{"compound": "P substituting for Cu at the (101)[010] symmetric tilt grain boundary in θ-CuAl2", "system": "1.08 solute atoms per nm²", "method": "DFT-PBEsol", "remark": "not checked against measurements; a lower structure of the clean boundary exists; the solute's site lies off the boundary plane", "E_seg at the most stable site vs. the same site type in bulk CuAl2 (negative if bound) [eV]": 0.23}